DFT results

[PBEsol] alpha-UB2C, B_C^0, 32-atom cell (remark: doubtful): net spin moment of the cell = 3.818 μB, largest spin moment on one atom = 0.383 μB
[r2SCAN] Y2Pt4InGa3 (space group P-4m2), V_Pt^0 (site 3 of 3), 30-atom cell, from the pure elements: formation energy = 1.94 eV